DFT results

La3Zn2In (P4/mmm); r²SCAN; elastic constant (C11) 67.6 GPa; elastic constant (C12) 39.5 GPa; elastic constant (C13) 40.7 GPa; elastic constant (C33) 66.2 GPa; elastic constant (C44) 34.3 GPa; elastic constant (C66) 35.4 GPa